Calculated properties

Within rev-vdW-DF2, the band of the O-H stretch of OH bonded to Si (2 modes per cell) at the reacting site after the step O-H* + O-Ru(C5H5)* → (O)2Ru* + CpH (earlier: RuCp2 binds at O-H and loses Cp as CpH) on amorphous SiO2 with 4.1 OH per nm² (1.5 nm² cell) (remark: such values missed their lab check in r2SCAN+rVV10; one small patch, and a learned potential made the glass; the product may have lower forms) is found to have an intensity-weighted band center in the harmonic approximation of 3713 cm⁻¹.